V-Ru-Pd compound VRuPd₂ (No. 123)
functional: DFT-r2SCAN
shear modulus μ: 104 GPa
Young's modulus: 266 GPa

Pb5O4Te (P21/m)
functional: DFT-PBE
V/N: 25.5 Å3/atom

Ba-Mg-Pb compound BaMgPb (No. 129)
functional: DFT-r2SCAN
formation enthalpy: -0.65 eV/atom

Gd-Ru-Ga compound Gd₂Ru₅Ga₉ (No. 139)
functional: DFT-r2SCAN
net magnetic moment μ: 0.00 μB/atom

rubidium cobalt bromide Rb₂CoBr₄ (No. 11)
functional: r2SCAN+U
calculated band-gap energy: 3.36 eV

lithium manganese chromium oxide LiMn₂Cr₃O₈ (No. 160)
functional: PBE+U
formation enthalpy: -2.25 eV/atom

Cs2Zn3O4 (Ibam)
functional: DFT-HSE06
formation enthalpy: -1.38 eV/atom

Fe-Co-Ir compound Fe₂CoIr (No. 225)
functional: DFT-r2SCAN
density: 11.86 g/cm³
cohesive energy: 5.48 eV/atom
DOS at E_F: 0.63 per eV per atom